First-principles data

- CoCp2 adsorbed on θ-TaN(0001), with a full layer of NH in the places of the next N, coverage 1.12 per nm², intact: r2SCAN+rVV10 (remark: the program warned about an electronic state; an idealized termination) shortest non-bonded adsorbate H to surface Ta distance 3.46 angstrom